DFT results

compound & symmetry & theory & calculated band gap [eV] \\
\hline
orthorhombic Ti6Nb2CN7 & #44 & r²SCAN & 0.0 \\